Computed values

| Formula | Symmetry | System | Method | Result |
|---|---|---|---|---|
| Ba2SrPbTe4 | P2/m | - | r²SCAN | average distance from the Te site to its 6 nearest neighbors 3.425 Å |
| trigonal HgSbAs | P3m1 | - | mBEEF | electronic DOS in a window of about ±0.2 eV centered on the Fermi energy 0.283 states/eV per atom; average electron speed at the Fermi level 8.402 10⁵ m/s |
| ZnGaAlS4 | I-4 | - | r²SCAN | ΔHf -1.1 eV per atom |
| monoclinic LuScIn4S8 (lutetium scandium indium sulfide) | C2/m | -3% biaxial strain in the (010) plane | r²SCAN+SOC | volume per atom 23 Å^3/atom |